PET-OMAD-S (machine-learned potential) predicts that InGaN₂ (P3m1) has a Hill shear modulus of 67.27 GPa, an E_Hill of 175.5 GPa, an elastic stiffness coefficient c11 of 239.5 GPa, an elastic stiffness coefficient c12 of 105.3 GPa, an elastic stiffness coefficient c13 of 89.46 GPa and an elastic stiffness coefficient c33 of 300.6 GPa.

HSEsol gives RhCu₂Al₄ (Cmmm) (remark: without LO-TO splitting) a highest Γ-point phonon frequency of 380 cm⁻¹.

PET-OMat-S (machine-learned potential) predicts that Nb₇Ni (Im3̄m) has a lowest optical phonon frequency at Γ (imaginary shown as negative) of 89.18 cm⁻¹.

HSE06 hybrid DFT predicts that Fe2Pd3Pt3 (Fmmm) has a magnetization M of 0.00 μ_B/atom.

GW (G0W0@HSE06) gives Si₅Ge₄Sn (Imm2) (at p = 6 GPa) a computed direct band gap of 0.583 eV.

HSE06 hybrid DFT gives TaCoNiGa (P4̄2m) (remark: doubtful: it includes the strain energy of another functional's geometry) a ΔE relative to the F4̄3m configuration of -223.4 meV/atom.

BEEF-vdW predicts that Zn4P6N12O (I-43m) has a V/N of 11.6 Å³/atom.

HSE06 hybrid DFT gives Ta₃NiO₈ (Cm) an electronic DOS in a window of about ±0.4 eV centered on the Fermi energy of 0.057 states/eV per atom, a spin polarisation near the Fermi level of 0.08 % and a largest on-site spin moment of 1.735 Bohr magnetons.

PBEsol+DMFT predicts that NiBiNO (P4/nmm) (at p = 3 GPa) has a computed E_g of 0.00 eV.

DFT-LDA gives Ba₂PdSe (R3̄m) (remark: without LO-TO splitting) a highest Γ-point phonon frequency of 127 cm⁻¹.

r2SCAN+SOC predicts that GaCoF₆ (R3̄) (uniaxial [0001] strain of -1.5%) has a magnetization M of 0.50 μ_B/atom.

vdW-DF2 predicts that ZrAl3-type Pd3In (I4/mmm) (+0.5% biaxial strain in the (001) plane) (remark: doubtful: the average over energy may be far from the value at the Fermi level itself, and can even change the other way) has an electronic DOS in a window of about ±0.2 eV centered on the Fermi energy of 0.352 states/eV per atom.